DFT results

Compound, Space group, System, Method, Electron affinity (EA) [eV], measured
anhydrite II (CaSO4), -, "(100) surface plane, film 10.5 angstroms in thickness", DFT-r2SCAN, 1.33, -
Rb2ClBr, P4/mmm, "(110) surface, 11.6 Å film", PW91, 1.64, -
fluorite CdF2, Fm-3m, "(110) surface, 5.8 Å film", HSE06@PBE, 4.18, "CdF2 (fluorite, Fm-3m): electron affinity 4 eV (single crystal, photoemission yield)"
BaAu2PbO4, "C2/m, monoclinic", "(010) surface plane, film 9.5 angstroms in thickness", DFT-r2SCAN, 4.74, -
ordered Hf0.5Ti0.5O2, "Pc, monoclinic", "(010) surface plane, film 5.3 angstroms in thickness", DFT-HSE06, 3.65, -
ordered Sn0.25Ge0.75, "C2/m, monoclinic", "(001) surface plane, H-capped slab of thickness 14.3 Å", DFT-r2SCAN, 3.96, -
ordered Si1.5Ge0.5C, "Imm2, orthorhombic", "(100) surface plane, film 9.6 angstroms in thickness", DFT-PBEsol, 4.77, -
PdPtTe2, "R3m, rhombohedral", "(11-20) surface plane, film 4.0 angstroms in thickness", DFT-PBEsol, 4.93, -